Calculations on IrCu₄Al₅ in C2/m, no. 12 with r2SCAN yield a mean distance from the Ir site to its 10 nearest neighbours of 2.567 Å.